compound  space group  case  functional  remark  result
beta-bismuth tantalate  -  carbon at the oxygen position (C_O) (site 8 of 8), 1 in 16  TASK  -  net spin moment of the cell 1.995 μB; largest spin moment on one atom 0.829 μB
trigonal Na2ThAs2  P-3m1, #164  neutral arsenic vacancy defect (v_As), 45-atom cell  r2SCAN+D4  doubtful  net spin moment of the cell 0.072 μB; largest spin moment on one atom 0.004 μB
Cd2SnO4  Pbam  Sc substituting for Sn, 1 in 4  DFT (PBEsol)  -  net spin moment of the cell 0.998 μB; largest spin moment on one atom 0.122 μB
Ba2CuTeO6  C2/m  neutral Te vacancy (site 1 of 2), 40-atom cell  N12  doubtful: the moment doesn't fit the electron count, so bands are partly filled on this k-mesh  net spin moment of the cell 1.891 μB; largest spin moment on one atom 0.480 μB
HP2-silicon disulfide  P21/c, #14  copper at the silicon position (Cu_Si) (site 2 of 3), 1 in 12  TASK  doubtful: the moment doesn't fit the electron count, so bands are partly filled on this k-mesh  net spin moment of the cell 0.554 μB; largest spin moment on one atom 0.108 μB
In4Al3As6Sb  Cm  neutral As vacancy (site 2 of 6), 42-atom cell  N12-SX  doubtful  net spin moment of the cell 0.500 μB; largest spin moment on one atom 0.079 μB
hexagonal La3CrAlS7  P63, #173  neutral interstitial lanthanum (La_i), 24-atom cell  r2SCAN+rVV10  -  net spin moment of the cell 9 μB; largest spin moment on one atom 3.742 μB
calcium metasilicate-walstromite  -  hafnium at the calcium position (Hf_Ca) (site 2 of 3), 1 in 6  DFT (PBEsol)  doubtful: the moment doesn't fit the electron count, so bands are partly filled on this k-mesh  net spin moment of the cell 1.888 μB; largest spin moment on one atom 0.685 μB
Th2S2SeH2  -  bismuth at the selenium position (Bi_Se) in a sheet, 1 in 4  DFT (r2SCAN)  -  net spin moment of the cell 1 μB; largest spin moment on one atom 0.401 μB
monoclinic KLuW (KLuW2O8)  C2/c, #15  neutral lutetium vacancy defect (v_Lu), 48-atom cell  TM  -  net spin moment of the cell 3 μB; largest spin moment on one atom 0.554 μB
monoclinic GaSi3C3N  Pm, #6  zinc at the gallium position (Zn_Ga), 1 in 4  r2SCAN+D3(BJ)-ATM  -  net spin moment of the cell 1 μB; largest spin moment on one atom 0.260 μB
tetragonal K5PdO2Br  P4/mmm, #123  neutral palladium on the bromine site (Pd_Br), 36-atom cell  DFT (PBEsol)  -  net spin moment of the cell 1 μB; largest spin moment on one atom 0.115 μB
CoGeO3  C2/c  Ga substituting for Ge, 1 in 8  TASK  -  net spin moment of the cell 25 μB; largest spin moment on one atom 2.849 μB
α-lithium nitride  -  sulfur at the nitrogen position (S_N), 1 in 8  LAK  doubtful: the moment doesn't fit the electron count, so bands are partly filled on this k-mesh  net spin moment of the cell 0.703 μB; largest spin moment on one atom 0.032 μB
chalcopyrite CuBS2  -  nickel at the copper position (Ni_Cu), 1 in 8  AM05+U+SOC  -  net spin moment of the cell 0.997 μB; largest spin moment on one atom 0.902 μB; largest orbital moment on one atom, in size 0.238 μB
cubic silver tetracyanoborate (AgBC4N4)  P-43m, #215  platinum at the boron position (Pt_B), 1 in 4  WC  -  net spin moment of the cell 1 μB; largest spin moment on one atom 0.134 μB
rhombohedral Ca2AuO2Br  R-3m, #166  neutral hydrogen interstitial (H_i), 24-atom cell  DFT (LDA)  doubtful  net spin moment of the cell 0.334 μB; largest spin moment on one atom 0.064 μB
InGa6P5As2  R3m  neutral Ga vacancy (site 1 of 6), 42-atom cell  DFT (PBEsol)  doubtful  net spin moment of the cell 0.250 μB; largest spin moment on one atom 0.047 μB
hcp elemental silver  P63/mmc, #194  manganese substitutional (Mn_Ag), 1 in 36  DFT (PBEsol)  doubtful  net spin moment of the cell 4.514 μB
rhombohedral Cd3InGaO6  R3m, #160  nitrogen at the oxygen position (N_O) (site 5 of 6), 16.7% N  DFT (PBEsol)  -  net spin moment of the cell 1 μB; largest spin moment on one atom 0.692 μB
wurtz-stannite MgCu2SiSe4  -  bismuth at the silicon position (Bi_Si), 1 in 4  DFT (r2SCAN)  -  net spin moment of the cell 1 μB; largest spin moment on one atom 0.112 μB
wolframite-type GaTaO4  P2/c  Se substituting for Ga, 1 in 4  BEEF-vdW  -  net spin moment of the cell 0.999 μB
orthorhombic ScAg2CoF7  Imma, #74  calcium at the scandium position (Ca_Sc), 1 in 4  DFT (r2SCAN)  not the ground state  net spin moment of the cell 13 μB; largest spin moment on one atom 2.847 μB
tetragonal Li2MgTiO4  I-4m2, #119  neutral interstitial lithium (Li_i), 40-atom cell  hybrid DFT (HSE06)  doubtful  net spin moment of the cell 0.500 μB; largest spin moment on one atom 0.282 μB